Computed values

Crystal & System & Functional & Remark & Result \\
\hline
a-InGaZnO (In:Ga:Zn = 1:3:2) & O atom (bonded to 2 In and 1 Ga; to 3 In and 1 Ga without the defect; 2.39 Å from the defect) at an O vacancy (charge +2; the missing O was bonded to 2 In and 1 Zn; nearest metals In at 2.2 Å, In at 2.5 Å, Zn at 2.7 Å, Ga at 3.4 Å and Ga at 3.5 Å) & r2SCAN & not checked against measurements; a learned potential made the glass; includes a lasting rearrangement of the glass; without the cell's charged background, about 0.2 eV higher per unit of positive charge; with the core hole its sign may differ & initial-state O 1s core-level binding energy shift relative to the O average in the defect-free film 0.51 eV; initial-state ΔBE(O 1s) vs. the same atom without the defect 0.47 eV \\
amorphous InGaZnO4 & O atom (bonded to 3 Ga; 3.64 Å from the defect) at interstitial H (charge -1; as a hydroxyl; nearest metals Ga at 2.3 Å, In at 2.8 Å, In at 2.9 Å, In at 3.2 Å and In at 3.3 Å) & r2SCAN & not checked against measurements; a learned potential made the glass; it may ionize in a larger cell; metals trap two of the electrons, and in HSE06 such forms are almost never as stable as charge +1; without the cell's charged background, about 0.2 eV higher per unit of positive charge; with the core hole its sign may differ & initial-state O 1s core-level binding energy shift relative to the O average in the defect-free film 0.42 eV; initial-state ΔBE(O 1s) vs. the same atom without the defect -0.03 eV \\
amorphous HfO$_2$ film on amorphous In$_3$GaZn$_2$O$_8$ & model's only O atom bonded to two In, one Ga and one Hf in the amorphous In3GaZn2O8 in a stack & PBEsol on HSE06 geometries & atoms' shifts narrowly missed their lab check; one small model of the interface & initial-state O 1s core-level shift relative to the mean line inside amorphous In$_3$GaZn$_2$O$_8$ 0.32 eV \\
a-InGaZnO (In:Ga:Zn = 1:4:1) & O atom (bonded to 3 Ga; 2.61 Å from the defect) at interstitial H (charge -1; as H on metal; nearest metals Ga at 1.6 Å, Ga at 1.7 Å, Ga at 2.9 Å, Ga at 3.1 Å and Ga at 3.2 Å) & r2SCAN & not checked against measurements; a learned potential made the glass; usually not the lowest form at this charge; without the cell's charged background, about 0.2 eV higher per unit of positive charge; with the core hole its sign may differ & initial-state O 1s core-level binding energy shift relative to the O average in the defect-free film -0.23 eV; initial-state ΔBE(O 1s) vs. the same atom without the defect -0.05 eV \\